interstitial C at the coincidence interface of NiAl(110) with O-terminated α-quartz SiO2(0001), most stable site, one solute atom per 1.74 nm², matched at 15:8 surface cells, rotated by 30°, SiO2 strained by 2.9% and 0.8%
functional: DFT-r2SCAN
remark: an idealized interface, with no sites tried inside the SiO2; the partner has distorted
shortest C-Ni distance from the solute: 1.80 Å
shortest C-Al distance from the solute: 2.02 Å
atoms-in-molecules (AIM) charge of the C solute atom: -1.57 e
Voronoi volume VV of solute C: 7.9 Å³